Crystal; Space group; Case; Theory; Remark; Result
ferroelectric LiNbO3; R3c; magnesium dopant on a niobium site; G0W0 from r²SCAN + r²SCAN relaxation energies; "the host's gap is unsure; the carriers probably lie mostly on the host's atoms; not converged with the cell's size; not checked against measurements"; double donor level (2+/+) above Ev 0.59 eV
gas-phase dissociation HfCl3(acac)⁺ → HfCl2(acac)⁺ + Cl; -; acac: acetylacetonato; ωB97M-V//ωB97X-D3(BJ); not checked against measurements; D(0 K) 1.25 eV
a-Si:H with 10 at.% H (H12Si108 model); -; reaction Si-Si + NH3 → Si-NH2 + H-Si of one molecule with one Si-Si bond, at one 2.33 Å bond picked as typical, with the attacked Si bonded to 4 Si, and the leaving Si to 4 Si at angles of 98°, 99° and 102° to the bond, in the product; r²SCAN+rVV10; "a learned potential made the glass; other bonds change too"; "partial charge of the attacked silicon from Bader analysis 0.44 e; q_Bader(leaving Si) 1.38 e; Bader charge of the nitrogen from the molecule -1.67 e; partial charge (Bader) on the transferred H -0.62 e"
transition state 2 of the aqueous-phase Si(NH2)3-N(CH3)2 + H3PO4 reaction (Si–N scission, cluster model of SiCN); -; "3 further explicit waters, etchant at 1 mol/L, associative path; at this point: Si-N breaks"; ωB97M-V/SMD//B3LYP-D4; -; "Si-N WBO (bond to leaving group) 0.08; IAO charge on the central Si atom 1.81 e; IAO partial charge of the leaving nitrogen atom -0.53 e"
tetragonal P42/nmc Hf0.5Zr0.5O2 with Sr substituting 9.38% of the cation sites and charge-compensating vacancies on 4.69% of the O sites; -; zero pressure, one Zr15Hf14Sr3O61 SQS; LDA; "not checked against measurements; the tetragonal cell is distorted, and is tetragonal only on average; nearer to cubic than to tetragonal"; "minimum pseudocubic lattice parameter 5.072 angstrom; intermediate pseudo-cubic cell parameter 5.073 angstrom; longest pseudocubic axis 5.090 angstrom"
cubic Au3Cd; Pm-3m; DFT-r2SCAN optimised crystal structure; HSE06; -; ρ₀ × λ, isotropic constant electron mean free path 8.88 ×10⁻¹⁶ Ω m²
molybdenum cluster (n = 3) on a bare GaAs(110) substrate; -; lowest-energy isomer located, incl. any surface reaction; PBEsol; "the same calculation in r2SCAN+rVV10 missed its lab check; it reacts with the surface, and a lower structure may well be missing"; "island binding energy per atom with respect to well-separated adatoms (> 0 if bound) 1.46 eV; energy per atom above the bulk-metal reference 1.85 eV; average energy per atom needed to remove all atoms of the cluster from the surface to vacuum as free atoms 5.27 eV"
SiO2 (amorphous, dried, strained and exposed Si, free OH: 1.4/nm²); -; "C atom (in C3H9HfO3; bonded to 3 H and O; C-O 1.40 Å; one of 2 alike) of reacted Hf(OMe)4 (split into C3H9HfO3 (on O and Si) and CH3O (on Si)), 0.69 nm⁻² coverage"; r²SCAN+rVV10; "one small patch, and a learned potential made the glass; the surface is metastable, as it has a lower form; other products may be lower"; "bond length d(C-H) 1.09 angstrom; vertical distance above the highest heavy atom of the adsorbate-free surface 2.7 angstrom"
reduced-density amorphous InGaZnO4 (ρ = 5.53 g cm⁻³); -; "Ga atom (neighbours O at 1.83, 1.83 and 1.86 Å; H at 1.67 Å; nearest metal In at 3.02 Å; 1.67 Å from the defect) at an O vacancy holding one H (charge +1; as H on metal; the missing O was bonded to 2 In, 1 Ga and 1 Zn; nearest metals Ga at 1.7 Å, Zn at 2.0 Å, In at 2.6 Å, In at 2.9 Å and Ga at 3.2 Å)"; LAK on r²SCAN geometries; "such values missed their lab check; a learned potential made the glass"; "⁷¹Ga quadrupole coupling constant (C_Q) -15.3 MHz; η (EFG) 0.61"
Au adatom on free-standing 1L 1H-MoS2 with one V_Mo point defect; -; adatom binding site, substrate supercell of 80 atoms; r²SCAN+rVV10; -; "HOMO level, with the atom-side vacuum level as zero -5.58 eV; LUMO energy relative to the vacuum level on the atom's side -5.09 eV"
Mg in place of Ti paired with a vacancy of O at the 180° domain wall on (100) in tetragonal PbTiO3; -; with a and b clamped to SrTiO3, charge 0, defect at (0.5, 0.5, 0.5) and (0.5, 0, 0.5) of the non-polar parent's cell, one defect per 65 Å² of wall, wall moving held flat; HSE06 on r²SCAN+rVV10 geometries; "not checked against measurements; may not be converged with the cell's length"; "ΔE‡ of the domain-wall step through the defect, easier direction 0.161 eV; activation energy of the single wall step that crosses the defect, taken in the harder direction 0.161 eV; ΔE_barrier for the DW to pass the defect, overall, easier direction 0.938 eV; overall energy barrier for the domain wall to pass the defect, harder direction 0.939 eV; barrier to domain-wall motion in the defect-free reference, same wall area 0.402 eV"
Si vacancy near the interface of SiO2 on 4H-SiC(11-20); -; 0.7 Å into the 4H-SiC from interface 2, at a site bonded to 3 C + 1 O, Fermi level at the VBM of 4H-SiC, against Si; r2SCAN; "one site in one model; the defect moves or rebonds away from this site; probably a metastable form; not checked against measurements"; formation energy (q = -1) 6.34 eV
(101) twin boundary in m-ZrO2; -; -; PBEsol; "not checked against measurements; a lower structure may exist"; grain boundary energy 0.538 J m-2
4H-CSi; -; complex of a nitrogen interstitial defect and a nitrogen interstitial defect, 4H polytype, charge 0, C1 symmetry, local vibrational mode: the 2nd highest of 5 found about its light atoms, shared by the defect's N and N; PBEsol at r²SCAN's lattice; -; ω_harm 1239 cm^-1
gas-phase dissociation CNMe⁻ (in loosely held pieces) → CH2NC⁻ + H; -; parent molecule: methyl isocyanide; ωB97M-V//ωB97X-D3(BJ); "not checked against measurements; the ion is at best metastable; a dipole-bound anion wouldn't show in this basis"; D(0 K) 2.74 eV
gas-phase dipolar dissociation e⁻ + AlH2(OH2) → AlH2⁻ + H2O⁺ + e⁻; -; -; B2GP-PLYP-D3(BJ)//ωB97X-D3(BJ); not checked against measurements; thermodynamic threshold energy at 0 K 12.14 eV